DFT results

We ran SCAN on Hf3ZrAl12 [No. 38] (remark: doubtful: it includes the strain energy of another functional's geometry) and found that its formation energy per atom is -0.4 eV/atom.